Formula, Case, Theory, Remark, "Computed Eg between filled and empty bands (doped supercell, sampled k-points) [eV]"
GaN (P63mc) with F on 6.25% of the N sites (2.7×10²¹ cm⁻³), "periodic array of neutral dopants, at the undoped r2SCAN lattice, site symmetry m, no spin-orbit coupling", HSE06 on r2SCAN geometries, "not checked against measurements; another form is close in energy, and other methods may prefer it", 1.775